Calculated properties

Compound & Space group & Theory & Total magnetic moment per atom [μB/atom] \\
\hline
trechmannite (AgAsS$_2$) & - & r2SCAN+rVV10 & 0.00 \\
Sc$_4$Mg$_3$Fe & Im$\bar{3}$m, #229 & r²SCAN & 0.00 \\
ScInN2 & P-4m2 & r²SCAN & 0.00 \\
LaOSe & Cmce, #64 & HSE06+D3 & 0.00 \\